According to harmonic transition-state theory on rev-vdW-DF2, SiClF2* -> SiClF* + F* on PtSi(011) with Si termination, in the b < a < c setting (remark: this method missed its lab check on barriers) has a log10(k_1/s⁻¹), forward step, T = 200 °C of 6.1, a log10(k_1/s⁻¹), forward step, T = 300 °C of 7.3, a log10(k_1/s⁻¹), forward step, T = 400 °C of 8.0 and a log10 k_b (s⁻¹ per site, unit coverages) at 300 °C of 5.5.
According to harmonic transition-state theory on optB88-vdW//rev-vdW-DF2, CH3COH* → CH3CO* + H* on Rh(111) (remark: the same calculation in rev-vdW-DF2 missed its lab check on barriers) has a log10(k_1/s⁻¹), forward step, T = 200 °C of 9.7, a log10(k_1/s⁻¹), forward step, T = 300 °C of 10.3, a log10(k_1/s⁻¹), forward step, T = 400 °C of 10.7 and a log10 k_b (s⁻¹ per site, unit coverages) at 300 °C of 4.9.
According to harmonic transition-state theory on r2SCAN+rVV10//rev-vdW-DF2, the reaction Ru(chd)(CO)3* + O* → Ru(chd)(CO)2* + CO2* on Ru(0001) precovered with 7.5 O per nm² (1.59 nm² cell, chd: 1,3-cyclohexadiene) (remark: the same calculation in rev-vdW-DF2 missed its lab check on clean surfaces' barriers; the barrier may be too low, as DFT didn't follow the whole path; DFT didn't follow the whole path; may be too fast, as any rise to the separated fragments isn't counted) has a log10 k_fwd (s⁻¹ per site, unit coverages) at 200 °C of -9.6, a log10 k_fwd (s⁻¹ per site, unit coverages) at 300 °C of -5.6 and a log10 k_fwd (s⁻¹ per site, unit coverages) at 400 °C of -2.7.
According to harmonic transition-state theory on optB88-vdW//rev-vdW-DF2, the reaction CF3* → CF2* + F* on Ir(211) (remark: the same calculation in rev-vdW-DF2 missed its lab check on barriers) has a log10(k_1/s⁻¹), forward step, T = 200 °C of 12.2, a log10(k_1/s⁻¹), forward step, T = 300 °C of 12.3, a log10(k_1/s⁻¹), forward step, T = 400 °C of 12.4 and a log10 k_b (s⁻¹ per site, unit coverages) at 300 °C of 5.3.
According to harmonic transition-state theory on r2SCAN+rVV10//rev-vdW-DF2, the reaction cyclo[CH(Si)CHCHCHCH]* → (Cp)* + Si* on Si-terminated IrSi(011) (axes b < a < c) (remark: the same calculation in rev-vdW-DF2 missed its lab check on barriers) has a log10(k_1/s⁻¹), forward step, T = 200 °C of 8.6, a log10(k_1/s⁻¹), forward step, T = 300 °C of 9.5, a log10(k_1/s⁻¹), forward step, T = 400 °C of 10.1 and a log10 k_b (s⁻¹ per site, unit coverages) at 300 °C of 8.6.
At the harmonic transition-state theory on RPBE//rev-vdW-DF2 level, the elementary step MoOBr3* + * → MoOBr2* + Br* on tetragonal MoSi2(112) with Si termination shows a log10(k_1/s⁻¹), forward step, T = 200 °C of 8.8, a log10(k_1/s⁻¹), forward step, T = 300 °C of 9.4, a log10(k_1/s⁻¹), forward step, T = 400 °C of 9.8 and a log10 k_b (s⁻¹ per site, unit coverages) at 300 °C of 2.7.
According to harmonic transition-state theory on optB88-vdW//rev-vdW-DF2, the reaction CHNHCHC* → CCHNHC* + H* on Ni(111) (remark: the same calculation in rev-vdW-DF2 missed its lab check on barriers) has a log10(k_1/s⁻¹), forward step, T = 200 °C of 8.9, a log10(k_1/s⁻¹), forward step, T = 300 °C of 9.7, a log10(k_1/s⁻¹), forward step, T = 400 °C of 10.2 and a log10 k_b (s⁻¹ per site, unit coverages) at 300 °C of 6.7.
At the harmonic transition-state theory on r2SCAN+rVV10//rev-vdW-DF2 level, scission of surface-bound Co(C2H5)Cl into surface-bound CoCl and C2H5 on the Al/Co termination of CoAl(110) (remark: the same calculation in rev-vdW-DF2 missed its lab check on barriers; the energy of spin polarization is rev-vdW-DF2's; the program warned about an electronic state; may be too high, as its change with spin is borrowed; the slab's lower magnetic state isn't used) shows a log10(k_1/s⁻¹), forward step, T = 200 °C of 9.8, a log10(k_1/s⁻¹), forward step, T = 300 °C of 10.2, a log10(k_1/s⁻¹), forward step, T = 400 °C of 10.5 and a log10 k_b (s⁻¹ per site, unit coverages) at 300 °C of 7.2.
According to harmonic transition-state theory on optB88-vdW//rev-vdW-DF2, the reaction Mo(N(CH3)2)2* + H* → Mo(N(CH3)2)* + HN(CH3)2* on Si-terminated Mo3Si(110) (remark: the same calculation in rev-vdW-DF2 missed its lab check on barriers; the saddle is only one stage's, and another may be higher; DFT didn't follow the whole path) has a log10 k_fwd (s⁻¹ per site, unit coverages) at 200 °C of 3.9, a log10 k_fwd (s⁻¹ per site, unit coverages) at 300 °C of 5.8, a log10 k_fwd (s⁻¹ per site, unit coverages) at 400 °C of 7.2 and a log10 k_b (s⁻¹ per site, unit coverages) at 300 °C of 7.2.
According to harmonic transition-state theory on rev-vdW-DF2, the elementary step C2H4* + * → CH2CH* + H* on tetragonal WSi2(112) with Si termination (remark: this method missed its lab check on barriers) has a log10(k_1/s⁻¹), forward step, T = 200 °C of 1.8, a log10(k_1/s⁻¹), forward step, T = 300 °C of 3.7, a log10(k_1/s⁻¹), forward step, T = 400 °C of 5.1, a log10 k_b (s⁻¹ per site, unit coverages) at 300 °C of 4.0 and a log10 of the reactive sticking probability at 300 °C of -1.7.
At the harmonic transition-state theory on optB88-vdW//rev-vdW-DF2 level, the reaction TiBr3* → TiBr2* + Br* on Al-terminated Al3Ti(110) (remark: the same calculation in rev-vdW-DF2 missed its lab check on barriers; the program warned about an electronic state; no saddle was found on the path) shows a log10(k_1/s⁻¹), forward step, T = 200 °C of 10.6, a log10(k_1/s⁻¹), forward step, T = 300 °C of 11.2 and a log10(k_1/s⁻¹), forward step, T = 400 °C of 11.6.
At the harmonic transition-state theory on rev-vdW-DF2 level, the reaction RuF5* + Si* → RuF4* + SiF* on Ru/Si-terminated CsCl-type RuSi(110) (remark: this method missed its lab check on barriers; the barrier may be too low, as DFT didn't follow the whole path) shows a log10 k_fwd (s⁻¹ per site, unit coverages) at 200 °C of 3.2, a log10 k_fwd (s⁻¹ per site, unit coverages) at 300 °C of 4.3, a log10 k_fwd (s⁻¹ per site, unit coverages) at 400 °C of 5.1 and a log10 k_b (s⁻¹ per site, unit coverages) at 300 °C of -7.9.
According to harmonic transition-state theory on RPBE//rev-vdW-DF2, the reaction Mo(N(CH3)2)4* → Mo(N(CH3)2)3* + N(CH3)2* on Mo(110) has a log10(k_1/s⁻¹), forward step, T = 200 °C of 13.0, a log10(k_1/s⁻¹), forward step, T = 300 °C of 13.1, a log10(k_1/s⁻¹), forward step, T = 400 °C of 13.1, a log10 k_b (s⁻¹ per site, unit coverages) at 300 °C of -6.6 and a log10 of the reactive sticking probability at 300 °C of -4.9.
According to harmonic transition-state theory on optB88-vdW//rev-vdW-DF2, NiCl2(a) + Si(a) → NiCl(a) + SiCl(a) on NiSi2(111) (Si-terminated) (remark: the same calculation in rev-vdW-DF2 missed its lab check on barriers; the path may rise further; the barrier may be too low, as DFT didn't follow the whole path; a lower minimum lies just before the saddle; only an estimate, as no saddle converged) has a log10 k_fwd (s⁻¹ per site, unit coverages) at 200 °C of 10.3, a log10 k_fwd (s⁻¹ per site, unit coverages) at 300 °C of 10.7 and a log10 k_fwd (s⁻¹ per site, unit coverages) at 400 °C of 11.0.
At the harmonic transition-state theory on rev-vdW-DF2 level, the elementary step Al(C2H5)3* + TaCl5* → Al(C2H5)3Cl* + TaCl4* on Al-terminated Al3Ta(110) (remark: this method missed its lab check on barriers; the program warned about an electronic state; close to its periodic image, so may depend on the cell's size; a lower path, on which other bonds change too, may exist; a much lower path may exist; no saddle was found on the path; further bonds break past the saddle) shows a log10 k_fwd (s⁻¹ per site, unit coverages) at 200 °C of -4.0, a log10 k_fwd (s⁻¹ per site, unit coverages) at 300 °C of -1.0, a log10 k_fwd (s⁻¹ per site, unit coverages) at 400 °C of 1.2 and a log10 k_b (s⁻¹ per site, unit coverages) at 300 °C of -8.3.
According to harmonic transition-state theory on RPBE//rev-vdW-DF2, CH2CHCH2O* + O* -> CHCHCH2O* + OH* on Co (0001) has a log10 k_fwd (s⁻¹ per site, unit coverages) at 200 °C of 1.3, a log10 k_fwd (s⁻¹ per site, unit coverages) at 300 °C of 3.4, a log10 k_fwd (s⁻¹ per site, unit coverages) at 400 °C of 4.9 and a log10 k_b (s⁻¹ per site, unit coverages) at 300 °C of 6.3.
According to harmonic transition-state theory on optB88-vdW//rev-vdW-DF2, H loss from SiHBr3* to give SiBr3* and H* on Si-terminated C49-TiSi2(021) (a axis shortest, b axis longest) (remark: the same calculation in rev-vdW-DF2 missed its lab check on barriers) has a log10(k_1/s⁻¹), forward step, T = 200 °C of 10.9, a log10(k_1/s⁻¹), forward step, T = 300 °C of 11.2, a log10(k_1/s⁻¹), forward step, T = 400 °C of 11.4, a log10 k_b (s⁻¹ per site, unit coverages) at 300 °C of 3.4 and a log10 of the reactive sticking probability at 300 °C of -1.3.
At the harmonic transition-state theory on rev-vdW-DF2 level, the reaction HCl* → Cl* + H* on Si-terminated NbSi2(10-12) (remark: this method missed its lab check on barriers; the saddle has no imaginary mode on a rigid slab; the saddle is mainly another motion than the bond's breaking) shows a log10(k_1/s⁻¹), forward step, T = 200 °C of 11.4, a log10(k_1/s⁻¹), forward step, T = 300 °C of 11.4, a log10(k_1/s⁻¹), forward step, T = 400 °C of 11.5, a log10 k_b (s⁻¹ per site, unit coverages) at 300 °C of -1.4 and a log10 of the reactive sticking probability at 300 °C of -0.7.
According to harmonic transition-state theory on RPBE//rev-vdW-DF2, the reaction Ru(C6H6)(chd)* → Ru(cyclo[CH2CHCHCHCHCH])(C6H6)* + H* on Al-terminated RuAl(100) (chd: 1,3-cyclohexadiene) (remark: the barrier may be too low, as DFT didn't follow the whole path; the reactant is unbound in this method, so this means little) has a log10(k_1/s⁻¹), forward step, T = 200 °C of 1.4, a log10(k_1/s⁻¹), forward step, T = 300 °C of 3.2 and a log10(k_1/s⁻¹), forward step, T = 400 °C of 4.5.
According to harmonic transition-state theory on RPBE//rev-vdW-DF2, the reaction ScCp3* + H* → ScCp2* + CpH* on Al/Sc-terminated Al3Sc(111) (remark: only an estimate, as no saddle converged) has a log10 k_fwd (s⁻¹ per site, unit coverages) at 200 °C of -5.9, a log10 k_fwd (s⁻¹ per site, unit coverages) at 300 °C of -2.6, a log10 k_fwd (s⁻¹ per site, unit coverages) at 400 °C of -0.3 and a log10 k_b (s⁻¹ per site, unit coverages) at 300 °C of 3.8.
According to harmonic transition-state theory on optB88-vdW//rev-vdW-DF2, the reaction Al(CH3)3* → Al(CH3)2* + CH3* on Al/Ni-terminated NiAl(110) precovered with 1.8 (Cp) per nm² (1.64 nm² cell) (remark: the same calculation in rev-vdW-DF2 missed its lab check on clean surfaces' barriers; may be too fast, as any rise to the separated fragments isn't counted) has a log10(k_1/s⁻¹), forward step, T = 200 °C of 7.5, a log10(k_1/s⁻¹), forward step, T = 300 °C of 8.4, a log10(k_1/s⁻¹), forward step, T = 400 °C of 9.0 and a log10 of the reactive sticking probability at 300 °C, assuming no blocking by the layer of -0.1.
According to harmonic transition-state theory on optB88-vdW//rev-vdW-DF2, the reaction H2O* → OH* + H* on Al/Rh-terminated RhAl(110) (remark: the same calculation in rev-vdW-DF2 missed its lab check on barriers) has a log10(k_1/s⁻¹), forward step, T = 200 °C of 8.5, a log10(k_1/s⁻¹), forward step, T = 300 °C of 9.2, a log10(k_1/s⁻¹), forward step, T = 400 °C of 9.6, a log10 k_b (s⁻¹ per site, unit coverages) at 300 °C of 3.3 and a log10 of the reactive sticking probability at 300 °C of -1.6.
At the harmonic transition-state theory on r2SCAN+rVV10//rev-vdW-DF2 level, the reaction NH2* + NH* → NH3* + N* on Mo/N-terminated β-Mo2N(001) (remark: the same calculation in rev-vdW-DF2 missed its lab check on barriers) shows a log10 k_fwd (s⁻¹ per site, unit coverages) at 200 °C of 3.5, a log10 k_fwd (s⁻¹ per site, unit coverages) at 300 °C of 5.2 and a log10 k_fwd (s⁻¹ per site, unit coverages) at 400 °C of 6.4.
According to harmonic transition-state theory on RPBE//rev-vdW-DF2, the reaction NiCp2* → Ni(cyclo[CCHCHCHCH])(Cp)* + H* on Ni/Si-terminated NiSi(111) has a log10(k_1/s⁻¹), forward step, T = 200 °C of 2.3, a log10(k_1/s⁻¹), forward step, T = 300 °C of 4.2, a log10(k_1/s⁻¹), forward step, T = 400 °C of 5.5, a log10 k_b (s⁻¹ per site, unit coverages) at 300 °C of -7.4 and a log10 of the reactive sticking probability at 300 °C of -9.3.
At the harmonic transition-state theory on RPBE//rev-vdW-DF2 level, the decomposition of adsorbed TaNBr2 to adsorbed TaNBr and adsorbed Br on the nitrogen-terminated (10-11) face of ε-TaN shows a log10(k_1/s⁻¹), forward step, T = 200 °C of 8.3, a log10(k_1/s⁻¹), forward step, T = 300 °C of 9.0, a log10(k_1/s⁻¹), forward step, T = 400 °C of 9.5 and a log10 k_b (s⁻¹ per site, unit coverages) at 300 °C of 7.7.
At the harmonic transition-state theory on RPBE//rev-vdW-DF2 level, Al(CH3)3Cl(ads) → Al(CH3)2Cl(ads) + CH3(ads) on Al-terminated theta-CuAl2(001) (remark: the saddle has no imaginary mode on a rigid slab; an earlier saddle may be higher) shows a log10(k_1/s⁻¹), forward step, T = 200 °C of 7.0, a log10(k_1/s⁻¹), forward step, T = 300 °C of 7.9, a log10(k_1/s⁻¹), forward step, T = 400 °C of 8.5 and a log10 k_b (s⁻¹ per site, unit coverages) at 300 °C of 3.3.